formula & space group & method & net moment [μB/atom] \\
\hline
Ni15GeSi4 & P4/mmm & r²SCAN & 0.03 \\
FrYbMnSe$_{3}$ (francium ytterbium manganese selenide) & Cmcm & r2SCAN+rVV10 & 0.67 \\